Calculated properties

* (113)-oriented Cu2Te3 surface [C2/m, no. 12]: r2SCAN+rVV10 γ_surf 0.37 J/m^2
* (021)-oriented CdF2·2H2O surface [C2221, no. 20]: r2SCAN+rVV10 γ_surf 0.49 J/m^2
* W3SeS5 [Cmc21], (110) surface: r2SCAN+rVV10 γ_surf 1.76 J/m^2
* BiSc3O6 [Ia-3], (111) surface: DFT-r2SCAN γ_surf 0.71 J/m^2
* MgZrAs2 [I41/amd], (100) surface: DFT-r2SCAN γ_surf 0.54 J/m^2
* InAl3Te6 [P32], (11-28) surface: r2SCAN+rVV10 γ_surf 0.53 J/m^2
* (110)-oriented ZnAl2SiN4 surface [Pc, no. 7]: DFT-r2SCAN (remark: may be polar) γ_surf 2.25 J/m^2
* (10-10)-oriented LiFeIr3Al surface [P-6, no. 174]: DFT-r2SCAN γ_surf 2.27 J/m^2
* (0001)-oriented Ti3CdTlB4 surface [P3m1, no. 156]: DFT-r2SCAN γ_surf 0.49 J/m^2
* Cu3Al2 [Cmcm], (001) surface: DFT-r2SCAN γ_surf 1.21 J/m^2
* Na12BiNb3O16 [R3m], (02-21) surface: DFT-r2SCAN γ_surf 0.52 J/m^2
* Sc15VRu8OsPt7 [R3m], (0001) surface: DFT-r2SCAN γ_surf 2.02 J/m^2
* (010)-oriented germanium difluoride surface [P212121, no. 19]: r2SCAN+rVV10 γ_surf 0.23 J/m^2
* (210)-oriented NaBaScMoO6 surface [F-43m, no. 216]: DFT-r2SCAN γ_surf 1.13 J/m^2
* (110)-oriented disilicon dinitride oxide surface [Pbcn, no. 60]: DFT-r2SCAN γ_surf 2.01 J/m^2
* HfZrFe4Si2 [P4/mmm], (113) surface, no spin: DFT-PBEsol γ_surf 2.66 J/m^2
* (11-1)-oriented Cu3TiO4 surface [P2/m, no. 10]: r2SCAN+U+rVV10 γ_surf 0.88 J/m^2
* (100)-oriented LaIrO3 surface [Pnma, no. 62]: DFT-r2SCAN γ_surf 1.49 J/m^2
* (301)-oriented YPd2Si surface [Pnma, no. 62]: DFT-PBEsol γ_surf 1.63 J/m^2
* (310)-oriented CoNi2 surface [Cmcm, no. 63]: DFT-r2SCAN γ_surf 2.36 J/m^2
* (10-1)-oriented Li16Zn8Al16Se39 surface [P1, no. 1]: r2SCAN+rVV10 (remark: may be polar) γ_surf 0.72 J/m^2
* (211)-oriented Rb2TiO2(OH)2 surface [C2/c, no. 15]: DFT-r2SCAN γ_surf 0.29 J/m^2
* (10-11)-oriented sodium lutetium fluoride surface [P3, no. 143]: DFT-r2SCAN γ_surf 0.79 J/m^2
* Cd2RuCl6 [Pnnm], (110) surface: r2SCAN+rVV10 γ_surf 0.41 J/m^2